First-principles data

hexagonal tantalum disilicide (space group P6₂22, hexagonal), Sc_Ta at the (0001) stacking fault, one half-crystal displaced by 1/6[21̄1̄0] relative to the other by PBEsol on r2SCAN geometries (remark: not checked against measurements) -> segregation energy (on the site nearest the fault plane, negative if bound) 0.171 eV, segregation energy (on the lowest site near the fault, negative if bound) 0.110 eV
aqueous equilibrium [Ce(H2O)8]³⁺ + NH3 ⇌ [Ce(NH3)(H2O)8]³⁺ by ωB97M-V/SMD//B3LYP-D4 with no outer waters (remark: this method missed its lab check; the method's mean absolute error on like measurements is 8.1 log units) -> log10 of the binding constant at 25 °C 0.1, standard Gibbs energy of reaction at 25 °C -0.7 kJ/mol
gas-phase reaction [Bi(OiPr)3]2 → 2 Bi(OiPr)3 by r2SCAN-D4//PBE0-D3(BJ) (remark: not checked against measurements) -> dissociation enthalpy at 298 K 79.4 kJ/mol
gas-phase dissociative ionization e⁻ + CH2SiMe3 → SiMe3⁺ + CH2 + 2 e⁻, parent molecule: trimethylsilylmethyl radical by B2GP-PLYP-D3(BJ)//ωB97X-D3(BJ) (remark: not checked against measurements) -> thermochemical threshold energy at 0 K 10.47 eV
Si nitride Si-N scission by H₃PO₄ (Si(NH₂)₂F-NHSiH₃ cluster, aqueous phase), 1 further explicit water, etchant at 1 mol/L, associative path by ωB97M-V/C-PCM//B3LYP-D4 (remark: this method missed its lab check) -> Gibbs energy of the reactant complex relative to the separated reactants (25 °C) 20.5 kJ/mol, Gibbs energy of the first transition state relative to the separated reactants (Si-O forms, 25 °C) 17.7 kJ/mol, Gibbs energy of the first intermediate relative to the separated reactants (adduct, 25 °C) -37.5 kJ/mol, Gibbs energy of the second transition state relative to the separated reactants (2 H transfers, 25 °C) -9.6 kJ/mol, Gibbs energy of the second intermediate relative to the separated reactants (adduct, 25 °C) -59.9 kJ/mol, Gibbs energy of the third transition state relative to the separated reactants (Si-O forms, 25 °C) -28.1 kJ/mol
the reaction Ir(MeCp)(chd)(g) + 63/2 O3(g) → Ir(s) + 12 CO2(g) + 63/2 O2(g) + 15/2 H2O(g), chd: 1,3-cyclohexadiene by ωB97M-V with measured sublimation enthalpies (remark: this method missed its lab check) -> reaction enthalpy at 298 K -128.15 eV
rutile TiO2 with 2 Sc for Ti and 1 O vacancy in 8 formula units, lowest arrangement found, (110) film clamped to the lattice of RuO2, space group Imm2, the ideal rutile cell's axes a ≤ b by LDA (remark: not checked against measurements; for one orientation of the dopants) -> lattice constant a 4.524 Å, lattice constant b 4.524 Å, lattice constant c 3.079 Å, volume per formula unit 31.37 Å³, largest deviation of a cell angle from 90° 5.5 degrees
Rh2 cluster on Pt(111), most stable of the structures adsorbed flat by r2SCAN+rVV10 -> shortest Rh-Rh distance within the cluster 2.42 Å, shortest distance to a surface Pt atom 2.51 Å, net Bader charge on the cluster 0.42 e, net Hirshfeld spin moment on the cluster 2.6 μB, adhesion energy against the free cluster frozen in this shape (positive if bound) 6.77 eV
C54 TiSi2 (space group Fddd), Ni migration by the vacancy mechanism, path: the lowest for long-range travel along one line, on Ti's site, paired with a vacancy of Ti by RPBE (remark: not checked against measurements) -> lowest principal value of the saddle's elastic dipole less the ground state's orientation average (positive if it expands the crystal) 2.3 eV, middle principal value of the saddle's elastic dipole less the ground state's orientation average (positive if it expands the crystal) 8.7 eV, highest principal value of the saddle's elastic dipole less the ground state's orientation average (positive if it expands the crystal) 15.9 eV
isolated slab with 5 metal-atom layers built from bulk P21/c Hf₀.₅Zr₀.₅O₂ in the (1̄11) orientation, alternating Hf and Zr planes, -1.5% biaxial strain, clean surfaces by one-shot HSE06 on r2SCAN+rVV10 orbitals and geometries (remark: not checked against measurements) -> surface energy (mean of both faces, relative to the equally strained crystal) 1.0 J/m2, energy relative to the bulk monoclinic (P21/c) phase without strain 295.8 meV per cation, energy of the equally strained crystal that it was cut from relative to the bulk monoclinic (P21/c) phase without strain 24.2 meV per cation
low-density non-crystalline InGaZnO₄ (mass density 5.53 g/cm³), O atom (bonded to 2 Ga and 1 Zn; 3.12 Å from the defect) at an O vacancy (charge 0; the missing O was bonded to 1 In and 2 Ga; nearest metals Ga at 1.6 Å, In at 1.7 Å, Ga at 2.5 Å, Zn at 3.0 Å and Ga at 3.5 Å) by LAK on r2SCAN geometries (remark: such values missed their lab check; a learned potential made the glass) -> quadrupole coupling C_Q of ¹⁷O 4.63 MHz
hydroxylated β-Ga₂O₃(010) surface (5.8 terminal OH nm⁻², 5.8 bridging OH nm⁻²), reaction O-H* + Hf(NMe2)4 → O-Hf(NMe2)3* + HNMe2 (first ligand exchange), surface supercell of 1.37 nm² by r2SCAN+rVV10 (remark: other bonds change too) -> Bader charge of the reacting H atom at the transition state 0.59 e, Bader charge of the reacting Hf atom at the transition state 2.55 e, Bader charge of the reacting N atom at the transition state -1.25 e
rutile-structured TiO₂ with Ti-site Zr substitution (1 in 8 f.u.), (101)-oriented film, in-plane lattice fixed to that of MoO₂, space group P1, axes as in undistorted rutile, single-domain state at 0 K, strain held fixed by LDA (remark: the same calculation in r2SCAN+rVV10 missed its lab check; for one orientation of the dopants; the cell is polar, so this may be a frozen ferroelectric's response; r2SCAN+rVV10 missed a lab check of how strain shifts anatase's soft mode; undoped rutile TiO2 comes out much too soft) -> polarization induced by 1 MV/cm (normal to the film, in the softer sense) 12.80 μC/cm², energy density stored at 1 MV/cm (normal to the film, in the softer sense) 6.35 J/cm³
gas-phase dissociation Hdmap → (CH3)2NCH2C(CH3)OH + H, parent molecule: 1-dimethylamino-2-propanol by ωB97M-V//ωB97X-D3(BJ) (remark: not checked against measurements) -> bond dissociation energy at 0 K 3.87 eV
aqueous [Cu(NH3)4(H2O)]²⁺, square pyramidal, doublet by B3LYP-D4/C-PCM with 12 explicit outer waters -> mean bond length from Cu to ammonia 2.055 Å, mean bond length from Cu to water 2.458 Å, number of hydrogen bonds donated to the outer waters 9, number of hydrogen bonds accepted from the outer waters 1
Si₃N₄(0001) (β phase, NH₂: 6.0 nm⁻², NH: 6.0 nm⁻²), C atom (in C9H21O3Ti; bonded to H, O and 2 C; one of 3 alike) of the adsorbed product of the step N-H* + Ti(OiPr)4 → N-Ti(OiPr)3* + iPrOH, adsorbate coverage of 0.67 per nm² by PBEsol ΔSCF on r2SCAN+rVV10 geometries (remark: not checked against measurements; the product may have lower forms) -> core-level C 1s binding-energy shift (relative to C bonded to H, O and 2 C in gaseous Ti(OiPr)4) -1.14 eV
gas-phase negative ion formation via e⁻ + RhOI → RhO⁻ + I by CCSD(T)//ωB97X-D3(BJ) (remark: not checked against measurements; some of this molecule's thresholds have a large triples correction; spin-contaminated) -> thermochemical threshold energy at 0 K 0.76 eV
O vacancy near the amorphous HfO₂/amorphous InGaZn₄O₇ interface, layer: amorphous InGaZn₄O₇, distance from interface 2: 4.0 Å, bonded atoms: 1 Ga + 2 Zn by r2SCAN (remark: one site in one model; one charge is only metastable; the glass itself may hold the carrier; the same calculation in HSE06 missed its lab check) -> transition level above valence band of amorphous InGaZn4O7 (+1/0) 1.35 eV
gas-phase reaction Pt(PMe3)4 → Pt(PMe3)3 + PMe3 by a collision-limit estimate on PBE0-D3(BJ) (remark: not checked against measurements) -> log10 of an upper bound on the high-pressure rate constant in s⁻¹ (200 °C) 8.2, log10 of an upper bound on the high-pressure rate constant in s⁻¹ (300 °C) 10.4, log10 of an upper bound on the high-pressure rate constant in s⁻¹ (400 °C) 11.9
a-In–Ga–Zn–O with cation ratio In:Ga:Zn = 1:3:6, Zn atom (bonded to 4 O; 3.80 Å from the defect) at interstitial H (charge +1; as a hydroxyl; nearest metals Zn at 2.2 Å, Zn at 2.4 Å, Zn at 2.4 Å, Ga at 2.6 Å and Zn at 2.8 Å) by r2SCAN (remark: not checked against measurements; a learned potential made the glass; includes a lasting rearrangement of the glass; without the cell's charged background, about 0.2 eV higher per unit of positive charge; with the core hole its sign may differ) -> initial-state Zn 1s binding-energy shift (relative to its element's mean in the defect-free film) -0.73 eV, initial-state Zn 1s binding-energy shift (relative to the same atom without the defect) 0.00 eV
Σ13 (001) twist grain boundary in fcc Cu by PBEsol (remark: not checked against measurements) -> work of separation 2.90 J/m²
atomic hydrogen occupying a subsurface interstice of aluminum/nickel-terminated NiAl(110), 1.4 H atoms/nm², lowest-energy site within 2.15 Å below the surface by rev-vdW-DF2 -> vibrational frequency of H in the fixed host (lowest of three modes) 610 cm⁻¹, vibrational frequency of H in the fixed host (middle of three modes) 663 cm⁻¹, vibrational frequency of H in the fixed host (highest of three modes) 1624 cm⁻¹
Br + I system (two neutral atoms in free space), lowest-lying state found, central collision (b = 0), energy in the centre-of-mass frame by scalar-relativistic CCSD(T) (remark: not checked against measurements) -> distance of closest approach (at 1 eV) 2.005 Å, distance of closest approach (at 3 eV) 1.913 Å, distance of closest approach (at 10 eV) 1.735 Å, distance of closest approach (at 30 eV) 1.507 Å, distance of closest approach (at 100 eV) 1.209 Å, distance of closest approach (at 300 eV) 0.937 Å
isolated slab with 5 metal-atom layers built from bulk P21/c ZrO₂ in the (1̄11) orientation, 1x2 slab supercell without adsorbates by r2SCAN+rVV10 (remark: this method missed its lab check) -> change from the bulk in the spacing between cation layers 1 and 2 (counted from the surface, mean of both faces) 0.5 %, change from the bulk in the spacing between cation layers 2 and 3 (counted from the surface, mean of both faces) 0.2 %
diamond-cubic Ge (space group Fd-3m), Se on Ge's site, charge +1, 1 unpaired electron, no free-carrier scattering, 1e20 defects/cm³ by HSE06 (partly with r2SCAN force constants) + T-matrix and Boltzmann transport (remark: the same calculation in r2SCAN missed its lab check on dopants that give free carriers; leaves out scattering by the defect's spin or reorientation; from a small supercell, whose images affect the defect strongly) -> mean phonon-defect scattering rate from the force-constant change alone (0.5 THz) 0.097 ns⁻¹, mean phonon-defect scattering rate from the force-constant change alone (1 THz) 1.9 ns⁻¹, mean phonon-defect scattering rate from the force-constant change alone (1.5 THz) 16 ns⁻¹, mean phonon-defect scattering rate from the force-constant change alone (2 THz) 68 ns⁻¹, mean phonon-defect scattering rate from the force-constant change alone (3 THz) 28 ns⁻¹, mean phonon-defect scattering rate from the force-constant change alone (4 THz) 21 ns⁻¹
interstitial Mo atom inside a free-standing 2H-MoS₂ monolayer at +4% biaxial strain by rev-vdW-DF2 (remark: such values missed their lab check) -> transition level above valence band (+1/0) -0.06 eV, transition level below conduction band (+1/0) 0.97 eV, transition level relative to the vacuum level (+1/0) -6.00 eV
α-cristobalite SiO₂(101) with 4.9 Q³ silanols/nm², surface O atom (bonded to H and Si, and to Al of the adsorbate; level with the adsorbate-free surface's top heavy atom) beside the adsorbed product of the step O-AlCl2* + H2O → O-AlCl(OH)* + HCl (earlier: AlCl3 monomer binds at O-H and loses Cl as HCl), adsorbate coverage of 0.61 per nm² by r2SCAN on r2SCAN+rVV10 geometries (remark: the product may have lower forms) -> Bader charge of O (ground state) -1.53 e, Bader charge of O (with the core hole, counting its charge) -1.06 e
clean Ru(0001) vs. β-Si₃N₄(0001) (6.0 OH/nm², 6.0 NH/nm²), initial uptake of bis(ethylcyclopentadienyl)ruthenium after the inhibitor aniline (100 Pa; a full layer wherever it stays), 10 Pa precursor partial pressure by transition-state theory on rev-vdW-DF2//r2SCAN+rVV10 (no better than guessing on published processes) (remark: this method missed its lab check on sticking probabilities; first steps on ideal surfaces, not a film's selectivity; the slab has a lower form; this approach missed its lab check on selectivity; uptake on Ru(0001) may be too high) -> log10 of the uptake rate on Ru(0001) over that on hydroxylated Si3N4 (150 °C) 22.0, log10 of the uptake rate on Ru(0001) over that on hydroxylated Si3N4 (250 °C) 17.6, log10 of the uptake rate on Ru(0001) over that on hydroxylated Si3N4 (350 °C) 14.4
*MoHOCl₂ + *H → *MoOCl₂ + *H₂ on Mo(110) by rev-vdW-DF2 (remark: this method puts whole depositions too far uphill; a pose with a barely broken bond is lower) -> reaction energy (each species adsorbed separately) 0.88 eV
gaseous Si(NH2)4, name: tetraaminosilane by ωB97M-V//ωB97X-D3(BJ) -> change in the cation's energy on relaxing from the neutral's geometry -0.64 eV
gaseous AsH2(vinyl)⁺, doublet, cation of: vinylarsine by ωB97X-D3(BJ) -> zero-point energy 1.587 eV, lowest harmonic wavenumber 225 cm-1, highest harmonic wavenumber 3262 cm-1
2×1 reconstruction of Si(100) with one OH and one H coadsorbed on each dimer and OH at the same end of every dimer in a row, bis(ethylcyclopentadienyl)ruthenium adsorbed on a full inhibitor layer of (dimethylamino)trimethylsilane (bound by SiMe3(NMe2) + H* → SiC3H9* + C2H7N; 3.4 per nm²), surface cell area 1.18 nm², p = 10 Pa by transition-state theory on ωB97M-V//r2SCAN+rVV10 (remark: not checked against measurements; crowded by its periodic images; with estimated vibrations) -> log10 of the equilibrium fractional coverage by the intact molecule, ignoring reactions (250 °C) -7.8